First-principles data

a single Pd adatom at a B step (with a triangular microfacet) of Rh(111)
functional: transition-state theory on r2SCAN+rVV10 with PBEsol's prefactor
remark: this method missed its lab check on barriers; the slab's magnetism may be an artefact; the prefactor is assumed, and may be tenfold off
rate per path of descending the step by exchange (25 °C): 440 s⁻¹
rate per path of descending the step by exchange (100 °C): 37000 s⁻¹
rate per path of descending the step by exchange (250 °C): 5.9e+06 s⁻¹
rate per path of descending the step by exchange (400 °C): 9.6e+07 s⁻¹

lone W adatom at a square-microfaceted A step on Os(0001)
functional: transition-state theory on RPBE with r2SCAN+rVV10's prefactor
remark: the same calculation in r2SCAN+rVV10 missed its lab check on barriers; the prefactor is assumed, and may be tenfold off
rate per path of descending the step by exchange (25 °C): 5.8e-05 s⁻¹
rate per path of descending the step by exchange (100 °C): 0.13 s⁻¹
rate per path of descending the step by exchange (250 °C): 840 s⁻¹
rate per path of descending the step by exchange (400 °C): 110000 s⁻¹

a single Cu adatom at an A step (with a square microfacet), with Sn in every second site of its edge, of Cu(111)
functional: transition-state theory on r2SCAN+rVV10
remark: this method missed its lab check on barriers; the adatom is metastable, as it's lower once it enters or rearranges the surface; the added element's arrangement is assumed; the prefactor is assumed, and may be tenfold off
rate per path of descending the step by exchange (25 °C): 5.3e+09 s⁻¹
rate per path of descending the step by exchange (100 °C): 1.9e+10 s⁻¹
rate per path of descending the step by exchange (250 °C): 8.4e+10 s⁻¹